First-principles data

a single Ir adatom at a B step (with a triangular microfacet), with W in every second site of its edge, of Ir(111)
functional: GGA-PBEsol
remark: the added element's arrangement is assumed
energy at the lower step edge relative to the terrace: -1.394 eV

a single Pt adatom at a B step (with a triangular microfacet) of Cu(111)
functional: RPBE
remark: the adatom is metastable, as it's lower once it enters or rearranges the surface
energy at the lower step edge relative to the terrace: -0.843 eV